DFT results

We ran RPBE at r2SCAN's lattice on the ($\mathrm{Si_{C}}$–$\mathrm{V_{C}}$) defect complex in 4H-SiC (polytype 4H, defect charge 0, local symmetry C1) and found that its mean Si–Si distance (defect Si to 4 neighbours) is 2.194 Å. When $\mathrm{Si_{i}}$ in zinc-blende SiGe (F$\bar{4}$3m, #216) (ordered alloy, +2 charge state, T$_{d}$ symmetry) is calculated with RPBE at r2SCAN's lattice (remark: further local modes may be missing), the average distance between the defect Si atom and 4 neighboring Si atoms (64-site supercell, single k-point) is 2.483 Å.